DFT results

Within HSE06 with spin-orbit coupling where it matters, at 300 K, AgAl3As2Se2 (space group P-4m2) is found to have a m*_DOS,h (HSE06) of 0.84 m_e. NbO(AsO4) (space group P4/n) (carriers: holes) was studied in HSE06 with spin-orbit coupling where it matters, at 300 K, where its m*_DOS,h (HSE06) equals 8.41 m_e.